Computed values

Within r²SCAN, Ba<sub>2</sub>IrO<sub>5</sub> (space group Pnma) (temperature: 600) is found to have a r2SCAN BTE 4ph share of heat-carrying phonon scattering at T = 600 K of 18.0 % and a phonon mean free path at 50% cumulative lattice thermal conductivity at 600 K (BTE, r2SCAN) of 6.8 nm.
HfMoO<sub>4</sub> (space group C2/m) (temperature: 600) was studied in r²SCAN, where its r2SCAN BTE 4ph share of heat-carrying phonon scattering at T = 600 K equals 9.0 % and its phonon mean free path at 50% cumulative lattice thermal conductivity at 600 K (BTE, r2SCAN) equals 12.0 nm.